Calculated properties

Q: What does PBEsol ΔSCF on r2SCAN+rVV10 geometries give for a C atom (in CHO2; bonded to H and 2 O, and to 2 Ti of the surface) of reacted HCOOH (split into CHO2 (on Ti) and H (on Ti)) on bare Ti(0001) (coverage 0.84 per nm²) (remark: its lab check passed, but had no case like this; other products may be lower)?
A: The binding energy of the C 1s photoemission line (zero at the Fermi level, calibrated using one measured line) is 286.97 eV.

Task: estimate the rev-vdW-DF2 result for the reaction Mo(PhEt)2* → Mo(PhEt)* + PhEt* on Mo(321) precovered with 5.4 CO per nm² (1.67 nm² cell, PhEt: ethylbenzene) (remark: this method missed its lab check on clean surfaces' barriers; an adsorbate's ring lies on the surface, and has nearly left its metal).
Answer: reaction barrier measured from the adsorbed reactant 0.40 eV

Task: estimate the HSE06 on r2SCAN geometries result for a Ga atom (bonded to 4 O; 3.64 Å from the defect) at an O vacancy holding one H (charge +1; as H on metal; the missing O was bonded to 1 Ga and 3 Zn; nearest metals Zn at 1.7 Å, Zn at 2.0 Å, Ga at 2.1 Å, Zn at 2.9 Å and Ga at 3.4 Å) in amorphous Ga-Zn-O with Ga:Zn = 1:1 (remark: such values missed their lab check; a learned potential made the glass).
Answer: NQCC C_Q for Ga-71 -13.2 MHz

Q: What does r2SCAN+rVV10 give for the reaction Ge-Ge + HF → Ge-F + H-Ge of one molecule with one Ge-Ge bond in non-crystalline GeSe (at one 2.62 Å bond picked for a low transition state, with the attacked Ge bonded to 2 Se and 2 Ge, and the leaving Ge to 1 Se and 2 Ge at angles of 81° and 101° to the bond, with the molecule beside it, before it reacts) (remark: a learned potential made the glass)?
A: The Bader charge on Ge at the site of attack is 0.59 e, the partial charge (Bader) on the leaving Ge is 0.50 e, the Bader charge q of the F from the incoming molecule is -0.81 e and the net Bader charge on the transferring H is 0.63 e.

Q: What does optB88-vdW//rev-vdW-DF2 give for the reaction Si2Cl6* → 2 SiCl3* on Si-terminated tetragonal MoSi2(112) precovered with 6.5 Cl per nm² (1.24 nm² surface supercell) (remark: the same calculation in rev-vdW-DF2 missed its lab check on clean surfaces' barriers; the surface itself rearranges; the layer rearranges into a higher form than its reference, and a lower one may exist; may include a further rebuilding of the surface; a lower path, on which other bonds change too, may exist; the clean surface's value is doubtful)?
A: The transition-state destabilisation relative to the clean surface, both energies referenced to the gas (positive = less stable) is 3.11 eV.

Q: What does rev-vdW-DF2 give for an ordered monolayer of the aminosilane C10H17NSi (O-H* + R-SiMe2(NMe2) → O-SiMe2R* + HNMe2, R = phenyl) on (0001) face of 4H-SiC fully covered with OH, one on each surface Si atom (2.04 × 10¹⁴ molecules/cm², 1 per cell) (remark: this kind of calculation missed its lab check; on the hexagonally stacked one of this polytype's two terraces; such tilts were far too large; the reference surface relaxed to a lower form)?
A: The chain tilt θt away from the perpendicular to the surface is 58 deg.

Task: estimate the r2SCAN+rVV10 result for a surface O atom (bonded to 2 Hf, and to Hf of the adsorbate; 0.1 Å below the adsorbate-free surface's top heavy atom) beside the adsorbed product of the step O-H* + (O)2HfCl2* → (O)3HfCl* + HCl (earlier: HfCl4 binds at O-H and loses Cl as HCl, then the grafted group loses Cl as HCl to another O-H) on hydroxylated (001) face of monoclinic-phase HfO2 bearing 7.6 bridging OH groups per square nanometer (adsorbate coverage of 0.95 per nm²) (remark: the product may have lower forms).
Answer: minimum O–Hf bond length 2.04 Å, d_max(O–Hf) 2.12 Å and distance from surface O to the bonded Hf atom of the adsorbate 2.07 Å

Task: estimate the PBEsol + non-self-consistent spin-orbit coupling on rescaled r2SCAN geometries result for a free-standing 0.47 nm diameter [100] nanowire of Al3Zr (I4/mmm) (D023 structure, 4 atoms per repeat, as Al3Zr) (remark: functionals differ widely on its moments).
Answer: Fermi-level DOS per atom 1.13 states/(eV atom)

Q: What does rev-vdW-DF2 give for the band of the symmetric Ge-H stretch of GeH2 bonded to two Ge (one mode per cell) at the reacting site after the step Ge2H6(g) → Ge2H5* + H* (at neighbouring atoms of two dimers in one row (bare Si and bare Ge)) on clean Si(001)-(2×1) surface (2.4 nm² supercell) (remark: the product may have lower forms)?
A: The bond length averaged over the stretching bonds is 1.542 Å.

Q: What does LC-ωPBE-D3(BJ)/SMD//B3LYP-D4 give for the oxidation of the Ge–Ge bond in the germanium cluster model Ge(GeH3)(OH)2–GeH3 by peracetic acid in aqueous solution (3 additional explicit water molecules, 1 M etchant, stepwise oxidation) (remark: this method missed its lab check; B3LYP-D4 and ωB97M-V disagree, so the saddle may be misplaced; ωB97M-V's barriers for Ge and SiGe are far above those from measured etch rates)?
A: The base-10 logarithm of the per-bond Eyring rate in s⁻¹ at 25 °C and an etchant concentration of 1 mol L⁻¹ is -9.4.

Q: What does HSE06 ΔSCF on r2SCAN+rVV10 geometries give for an N atom (bonded to H, C and Si, and to Si of the surface) of intact adsorbed SiH2(NHtBu)2 on dried amorphous SiO2, with strained, exposed Si and 1.4 free OH per nm² (coverage 0.69 per nm²) (remark: not checked against measurements; one small patch, and a learned potential made the glass; the surface is metastable, as it has a lower form)?
A: The core-level N 1s binding-energy shift (relative to N bonded to H, C and Si in gaseous SiH2(NHtBu)2) is 2.49 eV.

Q: What does RPBE//rev-vdW-DF2 give for the elementary step SiH3CH3* → SiH2CH3* + H* on CoSi(100) (Co/Si termination, Cl precoverage 8.5 nm⁻²) (1.17 nm² surface supercell) (remark: the surface itself rearranges; the reactant is unbound in this method, so this means little)?
A: The reaction barrier measured from the adsorbed reactant is 1.87 eV.

Task: estimate the ωB97M-V/SMD//B3LYP-D4 result for Ge–N bond cleavage in GeF3-NH2 (a cluster model of an oxidized germanium nitride surface) by OH⁻ in aqueous solution (explicit solvation by 3 further H2O, 1 mol dm⁻³ etchant, by an associative mechanism) (remark: this method missed its lab check).
Answer: gas-phase electronic energy component of the Gibbs free energy of activation at 25 °C 30.8 kJ/mol, solvation contribution to the Gibbs free energy of activation (implicit solvent, 25 °C) 25.2 kJ/mol, ZPE contribution to ΔG‡ at 25 °C -7.7 kJ/mol, thermal enthalpy contribution to ΔG‡ at 25 °C 1.9 kJ/mol and −TΔS‡ at 25 °C -4.6 kJ/mol

Q: What does ωB97M-V/C-PCM//B3LYP-D4 give for Si-N bond breaking by HF(aq) in SiCN modeled as a SiF3-NHCH3 cluster (explicit solvation by 3 further H2O, 1 mol dm⁻³ etchant, by an associative mechanism) (remark: this method missed its lab check; in ωB97M-V/SMD it lies below a neighboring minimum, so is no barrier from that side)?
A: The TS2 free energy vs. free reactants (2 H transfers, 25 °C) is 5.3 kJ/mol.

Q: What does ωB97M-V/SMD//B3LYP-D4 give for the second transition state in the aqueous oxidation of the Si-C bond of Si(OH)2F-CH3 (a cluster model of a low-k organosilicate) by HO2⁻ (3 further explicit waters, etchant at 1 mol/L, multistep oxidation; at this point: C-O forms, Si-C breaks, O-O breaks and H transfer) (remark: probably too high, as this functional overestimates saddles with a long O-O bond)?
A: The Wiberg bond index of the Si–C bond to the leaving group is 0.41, the intrinsic atomic orbital (IAO) charge on the Si center is 1.87 e and the IAO atomic charge on the departing C atom is -0.75 e.

Task: estimate the HSE06 (partly with r2SCAN force constants) + T-matrix and Boltzmann transport result for Cr at an interstitial site in wurtzite AlN (RTA at 300 K, q = +3, S = 3/2, n_def = 1×10²⁰ cm⁻³, without phonon–carrier scattering) (remark: the same calculation in r2SCAN missed its lab check on dopants that give free carriers; the defect's scattering is probably a little low; leaves out scattering by the defect's spin or reorientation).
Answer: 50% accumulation frequency of the lattice thermal conductivity 2.9 THz and MFP at the 50% point of the phonon thermal conductivity accumulation function 710 nm

Q: What does ωB97X-D3(BJ) give for gaseous SePhCl⁻ (doublet, anion of: chloro(phenyl)selenium)?
A: The distance from central Se to ligand C is 1.897 Å, the distance between Se and Cl is 2.787 Å and the ∠C–Se–Cl is 98 deg.

Q: What does DFT-PBEsol give for random substitution of tungsten by zirconium in W (Im-3m) (6.0 defects per 100 lattice sites)?
A: The minimum interatomic distance r_min for Zr-Zr pairs is 2.77 Å, the shortest Zr–W distance is 2.71 Å and the minimum interatomic distance r_min for W-W pairs is 2.64 Å.

Task: estimate the HSE06 on r2SCAN+rVV10 geometries result for ZnO:Be (8.33 cat%), layered hexagonal structure with the layers fixed flat (film constrained in plane to the (0001) net of the wurtzite phase, equibiaxial strain +1%, alloy modeled by one Zn44Be4O48 SQS) (remark: this method missed its lab check).
Answer: calculated Eg (counting any defect levels) 3.02 eV

Task: estimate the r2SCAN+rVV10 result for (001)-oriented polar orthorhombic Hf0.5Zr0.5O2 (space group Pca2_1) between short-circuited titanium-terminated TiN(111) electrodes (8 cation planes thick, ordered alloy, rock-salt TiN strained to fit the film, abrupt single-domain model, polarization counted from cubic fluorite, polarized from bottom to top, with one added O atom between cation planes 2 and 3 from the bottom, one per 79 Å², neutral cell, planes counted from the interface that the polarization points away from) (remark: not checked against measurements; the film became distorted at an interface).
Answer: out-of-plane polar cation–anion displacement δz in cation plane 2 0.25 Å, out-of-plane polar cation–anion displacement δz in cation plane 3 0.20 Å, out-of-plane polar cation–anion displacement δz in cation plane 4 0.21 Å, out-of-plane polar cation–anion displacement δz in cation plane 5 0.21 Å, out-of-plane polar cation–anion displacement δz in cation plane 6 0.22 Å and out-of-plane polar cation–anion displacement δz in cation plane 7 0.14 Å

Task: estimate the DFT-r2SCAN result for an O atom (bonded to 2 In, 1 Ga and 1 Zn; 2.73 Å from the defect) at an O vacancy with one H 3.1 Å away (charge -1; as H on metal; the missing O was bonded to 1 In, 2 Ga and 1 Zn; the metals nearest to the vacant site are Zn at 1.6 Å, In at 2.0 Å, Ga at 2.3 Å, In at 3.2 Å and Ga at 3.4 Å) in amorphous InGaZnO4 of low density (5.24 g/cm³) (remark: not checked against measurements; a learned potential made the glass; it may ionize in a larger cell; metals trap two of the electrons, and in HSE06 such forms are almost never as stable as charge +1; without the cell's charged background, about 0.2 eV higher per unit of positive charge; with the core hole its sign may differ).
Answer: O 1s binding energy shift without final-state effects, relative to the O average in the defect-free film 0.12 eV and O 1s binding energy shift in the initial-state approximation, relative to the same atom without the defect 0.15 eV

Task: estimate the transition-state theory on PBEsol result for one adsorbed Si atom on an Al(111) substrate (remark: the same calculation in r2SCAN+rVV10 missed its lab check on barriers; the prefactor is assumed, and may be tenfold off; only a scale, as the barrier is under 3 kT).
Answer: single-path hopping rate in the most favourable direction at 25 °C 1.6e+12 s⁻¹, single-path hopping rate in the most favourable direction at 100 °C 2.6e+12 s⁻¹, single-path hopping rate in the most favourable direction at 250 °C 5e+12 s⁻¹ and single-path hopping rate in the most favourable direction at 400 °C 7.7e+12 s⁻¹

Task: estimate the r2SCAN+rVV10 result for one CO2 molecule in amorphous TiSi2O6 (at one cell's bottleneck, in a ring of 7 Si and 7 O atoms, centred 1.74 Å from the nearest atom of the undisturbed glass, closest contact C to O 2.56 Å, at the transition state) (remark: a learned potential made the glass; for the intact gas, which may also react with the glass).
Answer: total Bader charge of the molecule -0.05 e, longest intramolecular bond length 1.171 Å, maximum host-atom displacement 1.04 Å and glass-network distortion energy ΔE_dist 0.42 eV

Task: estimate the r2SCAN ΔSCF result for the complex formed by a Mg-for-In substitution and a P-site vacancy in ZB InP (charge 0, atom: In with 3 P at 2.60 to 2.66 Å and 1 In at 3.23 Å, 2.1 Å from the defect) (remark: such values missed their lab check, which had only other elements; one k-point can split like atoms by about 0.3 eV).
Answer: In 3d core-level shift relative to the perfect crystal -0.04 eV, initial-state In 3d binding-energy shift with respect to the pristine crystal 0.14 eV and ΔEB(In 3d) due to final-state effects (vs. the pristine host) -0.18 eV

Q: What does r2SCAN+rVV10 give for a C atom (bonded to 3 H and N; one of 4 alike) of intact adsorbed SiMe2(NMe2)2 on clean β-Si3N4(0001) surface (adsorbate coverage of 0.67 per nm²) (remark: the surface is metastable, as it has a lower form; at best metastable, as a reacted form is lower)?
A: The C-H bond distance is 1.09 Å, the C-N bond distance is 1.50 Å and the height above the topmost non-hydrogen atom of the adsorbate-free surface is 1.9 Å.

Task: estimate the PBE0-D3(BJ)//ωB97X-D3(BJ) result for the gas-phase abstraction Hf(CH3O)4 + O → Hf(CH3O)3(HCHO) + OH (remark: the same calculation in ωB97M-V missed its lab check on transition metals' reaction enthalpies).
Answer: ΔrH(298 K) -44.8 kJ/mol

Q: What does HSE06//r2SCAN+rVV10 give for the removal of one surface atom as H2O(g) on initially pristine α-MoO3(010) with HBr adsorbed at 1.5 nm⁻² (surface unit cell of 1.29 nm²) (remark: not checked against measurements; an upper bound; the slab may be too thin)?
A: The removal energy at the easiest site found, with any ligands taken from the surface is 1.12 eV.

Q: What does DFT-HSE06 give for a •N≡Ga3 dangling bond with an added F, near the interface of Al2O3 on GaN(0001) (at a depth of 1.2 Å in GaN, measured from interface 2 between its N face (000-1) and Al2O3) (remark: one site in one model; a lower structure may be missing; the passivant doesn't stay bonded at the defect; the defect moves or rebonds away from this site; its depth differs with its charge; this method missed its lab check)?
A: The Et − Ev (0/-1), GaN is 0.91 eV and the Et − Ev (-1/-2), GaN is 1.68 eV.

Q: What does DD-PBE0 on HSE06 geometries give for the complex formed by an Al-for-In substitution and a Zn-for-In substitution in bixbyite In2O3 (charge 0, spin 1/2, on the In site with 6 O at a mean 2.18 Å and the In site with 6 O at a mean 2.19 Å, about C1 symmetry, nucleus: O with 1 Al at 1.99 Å and 2 In at 2.24 to 2.35 Å, with the most spin) (remark: a lower, rearranged state exists)?
A: The ¹⁷O hyperfine coupling (Axx + Ayy + Azz)/3 is -47.2 MHz, the anisotropic part b of the ¹⁷O hyperfine interaction (A∥ = a_iso + 2b) is -120 MHz, the ¹⁷O NQCC is -12.8 MHz and the Voronoi spin population of the atom is 0.801 electrons.

Q: What does DFT-r2SCAN give for O at a vacancy of Ru near Ru on Al's site in Ru2Al3 (I4/mmm) (replacing one 2a Al atom)?
A: The Δr(O, nearest ideal Ru site) is 1.35 Å.

Task: estimate the LAK on r2SCAN geometries result for an O atom (bonded to 2 Ga and 1 Zn; to 2 Ga without the defect; 3.54 Å from the defect) at interstitial H (charge -1; as a hydroxyl; nearest metals Ga at 2.3 Å, Ga at 2.5 Å, Ga at 2.5 Å, Ga at 2.9 Å and In at 3.3 Å) in amorphous multicomponent oxide with In, Ga and Zn cations in a mole ratio of 1:4:1 (remark: such values missed their lab check; a learned potential made the glass; metals trap two of the electrons, and in HSE06 such forms are almost never as stable as charge +1; includes a lasting rearrangement of the glass).
Answer: ¹⁷O quadrupole coupling constant (C_Q) 4.98 MHz

Q: What does DFT-HSE06 give for a Sb-for-Ga substitution in beta-Ga2O3 (charge +1, spin 1/2, on the Ga site with 6 O at a mean 2.00 Å, about Cs symmetry, nucleus: Ga with 4 O at 1.82 to 1.85 Å, 3.42 Å from the atom with the most spin, mean of 2 alike) (remark: this charge is never the stable one; the isotropic part lacks core polarization)?
A: The Fermi contact term for ⁶⁹Ga is 64.4 MHz and the ⁶⁹Ga anisotropic hyperfine parameter b (A∥ = a + 2b) is 2.55 MHz.